Simulation summary

r²SCAN ΔSCF on r²SCAN+rVV10 geometries gives a Cl atom (in Cl3Ti; bonded to Ti) of reacted TiCl4 (split into Cl3Ti (on Hf and O) and Cl (on Hf)) on bare monoclinic HfO2(001) (coverage 0.95 per nm²) (remark: not checked against measurements; the surface is metastable, as it has a lower form; other products may be lower) a ΔEB(Cl 2p3/2) relative to Ti-bonded Cl in TiCl₄ gas of -1.63 eV, a Cl 2p3/2 CLS in the initial-state approximation, relative to Cl bonded to Ti in isolated TiCl₄ molecules of -0.54 eV and a final-state contribution to the Cl 2p3/2 core-level shift relative to Cl bonded to Ti in gas-phase TiCl₄ of -1.09 eV.

rev-vdW-DF2 gives solid In(iPr-amd)2Cl (molecular crystal, space group C2/c, 2 formula units per primitive cell) a ρ_calc of 1.431 g cm⁻³, a lattice parameter along the unique axis of 13.029 angstrom and a lowest optic mode frequency at the Brillouin-zone centre of 27 cm^-1.

B3LYP-D4/C-PCM predicts that the aqueous cleavage of the Si-N bond of Si(SiH3)2(NH2)-NHSiH3 (a cluster model of silicon-rich nitride) by acid hydrolysis with H3O⁺ (associative attack at 1 molar etchant, with 3 more water molecules included explicitly) (remark: this method missed its lab check; ωB97M-V's Si-N barriers are far below those from measured etch rates) has a free energy rise between the two structures that determine the ωB97M-V barrier (25 °C) of 43.6 kJ/mol.

DD-RSH-CAM gives Ru_Zr in polar orthorhombic zirconium(IV) oxide (remark: less sure for a partly filled d or f shell; a charge may not be stable; the carriers may be the host's own) a (2+/3+) charge transition level above the VBM of 0.91 eV and a (2+/3+) charge transition level below the CBM of 5.55 eV.

transition-state theory on ωB97M-V//r²SCAN+rVV10 gives the reaction HfCl4 → HfCl3* + Cl* (opening one of the surface's Si-Si bonds) on silicon (100) surface, 2×1 dimer reconstruction, with one chlorine atom on each dimer atom (surface cell area 1.18 nm², p = 10 Pa) (remark: r2SCAN+rVV10 missed its lab check on sticking probabilities; a higher saddle may lie on the way; a lower path may exist; the product can fall back, so it assumes a further step that takes 1 s; the saddle covers only part of the step; with estimated vibrations) a log10 of the site-normalized net reaction rate in s⁻¹ at 150 °C, with competing channels neglected of -32.3, a log10 of the site-normalized net reaction rate in s⁻¹ at 250 °C, with competing channels neglected of -28.5, a log10 of the site-normalized net reaction rate in s⁻¹ at 350 °C, with competing channels neglected of -25.9 and a log10 of the site-normalized net reaction rate in s⁻¹ at 450 °C, with competing channels neglected of -24.0.

harmonic transition-state theory on rev-vdW-DF2 predicts that the reaction SiBr2* → SiBr* + Br* on Si-terminated tetragonal MoSi2(112) (remark: this method missed its lab check on barriers) has a log10 of the rate constant of the forward reaction in s⁻¹ at 200 °C of 10.7, a log10 of the rate constant of the forward reaction in s⁻¹ at 300 °C of 11.0, a log10 of the rate constant of the forward reaction in s⁻¹ at 400 °C of 11.2 and a base-10 logarithm of the reactive sticking coefficient at 300 °C of 0.0.

rev-vdW-DF2 gives Me-amd-covered Al/Rh-terminated RhAl(110) (1.01 nm² cell, Me-amd: N,N'-dimethylacetamidinate) (remark: not checked against measurements) a Ē_f per adsorbate (θ = 1.0 nm⁻², zero of energy: CH₄(g), NH₃(g), H₂(g)) of 3.16 eV, a Ē_f per adsorbate (θ = 2.0 nm⁻², zero of energy: CH₄(g), NH₃(g), H₂(g)) of 3.20 eV, a Ē_f per adsorbate (θ = 3.0 nm⁻², zero of energy: CH₄(g), NH₃(g), H₂(g)) of 3.29 eV and a Ē_f per adsorbate (θ = 4.0 nm⁻², zero of energy: CH₄(g), NH₃(g), H₂(g)) of 3.51 eV.

rev-vdW-DF2//PBE0-D3(BJ) predicts that the gas-phase reaction CH3CH2CH2N(CH3)CH3 → CH3N(CH2)CH3 + C2H5 (remark: not checked against measurements) has a 298 K enthalpy of reaction of 314.1 kJ/mol.

LDA gives polar orthorhombic (Pca21) Hf0.5Zr0.5O2 with Ge on 6.25% of the cation sites ((111) film at +2% biaxial strain, one quasi-random Hf15Zr15Ge2O64 cell) (remark: not checked against measurements) a lattice constant a of 5.265 angstrom, a unit-cell dimension along the b axis of 5.009 angstrom and a c of 5.025 angstrom.

DD-PBE0 on HSE06 geometries gives Zn_Si in 4H-carborundum (P6₃mc, No. 186) (4H polytype, charge -1, spin 1/2, on the hexagonal site of Si, about Cs symmetry, nucleus: C with 4 Si at 1.89 to 1.90 Å, 2.93 Å from the atom with the most spin, mean of 2 alike) an A_iso(¹³C) of 9.80 MHz, a ¹³C anisotropic hyperfine parameter b (A∥ = a + 2b) of 6.09 MHz and a local spin population from Voronoi analysis of 0.054 electrons.

r²SCAN-D4//PBE0-D3(BJ) predicts that the gas-phase reaction AsH2(tBu) + HF → AsH(tBu)F + H2 (remark: not checked against measurements; the barrier from the reactants' complex may be much higher) has an enthalpy of activation at 298 K (one step, relative to separated reactants) of 182.4 kJ/mol.

r2SCAN gives an In atom (bonded to 7 O at 2.17 to 2.63 Å) in a-In–Ga–Zn–O with cation ratio In:Ga:Zn = 4:1:1 (pristine, quenched model 4) (remark: such values missed their lab check, which had only other elements; a learned potential made the glass; the sign means little, as η is near 1) a ¹¹⁵In quadrupolar coupling constant C_Q of 157 MHz and an electric field gradient asymmetry parameter of 0.98.